First-principles data

Task: estimate the DFT (r2SCAN) result for Al1 C2 N1 in #160 (temperature: 300, grain: 20).
Answer: κ$_{L}$ along c at 300 K (r2SCAN-BTE) 108.15 W/m·K

Task: estimate the DFT (r2SCAN) result for B1 In1 Mg2 O5 in #10 (temperature: 300).
Answer: κ$_{L}$ along c at 300 K (r2SCAN-BTE) 10.56 W/m·K